Simulation summary

- monoclinic Sr₂GeO₄ (space group P2₁/m): HSE06 hybrid DFT calculated minimum vertical gap between the valence and conduction bands 5.38 eV, calculated SOC-corrected band gap 5.38 eV
- tetragonal Ir₂TiCa (space group P4/mmm): r2SCAN meta-GGA bare plasma frequency ωpl 5.40 eV, root-mean-square Fermi velocity 7.42 ×10⁵ m/s, ρλ 12.9 ×10⁻¹⁶ Ω m², smallest principal plasma frequency 5.10 eV, max. plasma freq. 5.95 eV, resistivity–mean free path product along the best axis 9.71 ×10⁻¹⁶ Ω m²
- ScSnO2F (space group P4mm): r2SCAN meta-GGA formation energy per atom -2.88 eV atom⁻¹
- UMn2 (space group Fd-3m): r2SCAN meta-GGA interband contribution to ε2 at 3 eV 20, interband contribution to ε2 at 5 eV 9.6
- monoclinic In₅Au₂Sc₄ (space group P2/m): r2SCAN meta-GGA width of the hyperbolic region 0.00 eV, avg. Im ε_inter for λ from 800 to 2500 nm 41
- orthorhombic MoLiSiO₄ (space group Cmcm): r2SCAN+U formation energy per atom -2.57 eV atom⁻¹
- orthorhombic ordered Sc₇Hf₀.₅Ti₀.₅ (space group Amm2): r2SCAN meta-GGA Vzz(Hf) 11.0 ×10²¹ V/m², quadrupole asymmetry parameter for hafnium 0.61, unsigned quadrupole coupling constant (QCC) of Hf 899 MHz, max. NQR freq. (Hf) 185 MHz, Vzz(Ti) 1.88 ×10²¹ V/m², quadrupole asymmetry parameter for titanium 0.81
- triclinic C₁₀H₁₀F₆N₂PPd (space group P1̄): r2SCAN+rVV10 Vzz(P) 0.73 ×10²¹ V/m², quadrupole asymmetry parameter for phosphorus 0.52
- Ti12Sn3Bi (space group Pmmm): r2SCAN meta-GGA net magnetization 0.84 Bohr magnetons per atom
- LaYNi2Ge2 (space group P-3m1): r2SCAN meta-GGA Vzz(La) -9.50 ×10²¹ V/m², quadrupole asymmetry parameter for lanthanum 0.00, unsigned quadrupole coupling constant (QCC) of La 47.3 MHz, max. NQR freq. (La) 10.1 MHz, Vzz(Y) -1.86 ×10²¹ V/m², quadrupole asymmetry parameter for yttrium 0.00
- monoclinic CsBr₂Cl₆ (space group C2/c): r2SCAN+rVV10 mean Cs Bader volume 38.0 Å^3, mean Br Bader volume 31.9 Å^3, mean Cl Bader volume 28.6 Å^3
- tetragonal Mo₆TaTi (space group P4/mmm): r2SCAN meta-GGA ρ × λ (worst axis) 8.20 ×10⁻¹⁶ Ω m²
- monoclinic TaScSr₂O₆ (space group P2₁/c): r2SCAN meta-GGA Ta–O nearest-neighbor distance 1.99 Å, Sc–O nearest-neighbor distance 2.10 Å, Sr–O nearest-neighbor distance 2.54 Å
- monoclinic MoBiO₄F (space group P2₁/c): r2SCAN meta-GGA 46 component of the elastic stiffness tensor in Voigt notation 6.0 GPa
- monoclinic KSeH (space group P2₁/m): r2SCAN+rVV10 H–Se nearest-neighbor distance 1.47 Å, K–Se nearest-neighbor distance 3.34 Å
- tetragonal AuFeZr₂ (space group P4/mmm): r2SCAN meta-GGA Zr–Fe nearest-neighbor distance 2.79 Å, Zr–Au nearest-neighbor distance 2.97 Å